DFT results

rev-vdW-DF2 with HSE06 band edges predicts that a P atom occupying an O lattice site in hexagonal GeO2 (μ_i = μ_i(pure element) for every species) (remark: not checked against measurements) has a formation energy ΔE_f with the Fermi level at the center of the bandgap of 3.62 eV and a q minimizing the formation energy E_f(q) at E_F = E_g/2 above the VBM of 1 e.
r2SCAN on PBEsol geometries gives W randomly substituted for Al in AlRu (space group Pm-3m, cubic) (6% of Al sites, equivalent to 2.8 per 100 total lattice sites) an approximate relative contribution of ruthenium to the PDOS at E_F of 99 %, an approximate relative contribution of aluminum to the PDOS at E_F of 0.0 % and an approximate relative contribution of tungsten to the PDOS at E_F of 1 %.